## TiAs2 (titanium diarsenide) in I4/mcm
r2SCAN meta-GGA results
ω_p: 2.28 eV
square root of the mean-square Fermi velocity: 3.99 ×10⁵ m/s
ρ_0λ product: 38.9 ×10⁻¹⁶ Ω m²
ω_p,min: 1.99 eV
highest plasma frequency ω_p in any direction: 2.77 eV
electrical resistivity times electron mean free path (ρ·λ) for transport along the best axis: 27.3 ×10⁻¹⁶ Ω m²

## ZnAu2Sc3 in P4/mmm
r2SCAN meta-GGA results
ω_p: 4.76 eV
square root of the mean-square Fermi velocity: 5.17 ×10⁵ m/s
ρ_0λ product: 11.7 ×10⁻¹⁶ Ω m²
ω_p,min: 4.45 eV
highest plasma frequency ω_p in any direction: 4.91 eV
electrical resistivity times electron mean free path (ρ·λ) for transport along the best axis: 11.0 ×10⁻¹⁶ Ω m²